DFT results

NaAs3O4Cl2 (P1) by r2SCAN+rVV10 → magnetization M 0.00 Bohr magnetons per atom
SiBrCl (P21/m) by r2SCAN+D4 → magnetization M 0.00 Bohr magnetons per atom
BaSrNCl (R3m) by r2SCAN+rVV10 → magnetization M 0.00 Bohr magnetons per atom
CoRh2Sn3 (Amm2) by r2SCAN → magnetization M 0.00 Bohr magnetons per atom
Ca3ZnN4 (P4/mmm) by r2SCAN → magnetization M 0.00 Bohr magnetons per atom
BaGa2Si2 (I4/mmm) by PBE → magnetization M 0.00 Bohr magnetons per atom
Sr3Ca (Pm-3m) by r2SCAN → magnetization M 0.19 Bohr magnetons per atom
SrSbO2Cl (Cmcm) by r2SCAN+rVV10 → magnetization M 0.00 Bohr magnetons per atom
CsRbBr5Cl (R3m) by r2SCAN+rVV10 → magnetization M 0.00 Bohr magnetons per atom
Ra2PdZrO6 (R-3m) by r2SCAN → magnetization M 0.00 Bohr magnetons per atom
LiCuO2 (C2/m) by r2SCAN → magnetization M 0.00 Bohr magnetons per atom
InSeCl (indium selenochloride) (R3m) by HSE06+D3 → magnetization M 0.00 Bohr magnetons per atom
α-SnSe (Pnma) by r2SCAN → magnetization M 0.00 Bohr magnetons per atom
LiLa2HO3 (Immm) by r2SCAN → magnetization M 0.00 Bohr magnetons per atom
CdGaSbS4 (I-4) by r2SCAN+rVV10 → magnetization M 0.00 Bohr magnetons per atom
TlIr2O4 (P2/m) by vdW-DF3-opt2 → magnetization M 0.00 Bohr magnetons per atom
Ra2DyBiO6 (Fm-3m) by r2SCAN (remark: 4f moments left out) → magnetization M 0.00 Bohr magnetons per atom
Lu2AgCuTe4 (P3m1) by r2SCAN+rVV10 → magnetization M 0.00 Bohr magnetons per atom
Li3YBi2Se2S4 (C2/m) by r2SCAN+D4 → magnetization M 0.00 Bohr magnetons per atom
LuTeCl (Pmmn) by vdW-DF3-opt2 → magnetization M 0.00 Bohr magnetons per atom
Ba2CrN3 (P-1) by r2SCAN+rVV10 → magnetization M 0.00 Bohr magnetons per atom
SbTeI (antimony telluride iodide) (Pnma) by r2SCAN+rVV10 → magnetization M 0.00 Bohr magnetons per atom
Hg3In2Se5I2 (P1) by r2SCAN+rVV10 → magnetization M 0.00 Bohr magnetons per atom
Zn(SeCN)2 (zinc(II) selenocyanate) (P4_12_12) by r2SCAN → magnetization M 0.00 Bohr magnetons per atom
CaZnF4 (I4/mcm) by r2SCAN → magnetization M 0.00 Bohr magnetons per atom
BaThAu2Sb2 (P-6m2) by PBEsol → magnetization M 0.00 Bohr magnetons per atom
CsAg3Se2 (C2/m) by r2SCAN+rVV10 → magnetization M 0.00 Bohr magnetons per atom
YCuOTe (P4/nmm) by PBE → magnetization M 0.00 Bohr magnetons per atom
Zn2BeTe3 (Imm2) by HSE06 → magnetization M 0.00 Bohr magnetons per atom
LiPbSCl (P4/mmm) by r2SCAN → magnetization M 0.00 Bohr magnetons per atom
LiAlC (F-43m) by r2SCAN → magnetization M 0.00 Bohr magnetons per atom
ZrSi2-type LuGe2 by r2SCAN → magnetization M 0.00 Bohr magnetons per atom